When RuPd3Si2Ge2 (Pm) is calculated with hybrid DFT (HSE06) (remark: doubtful: it includes the strain energy of another functional's geometry), the energy of mixing from RuPd3Ge4 and RuPd3Si4 in the Pm structure is 23.86 meV/atom.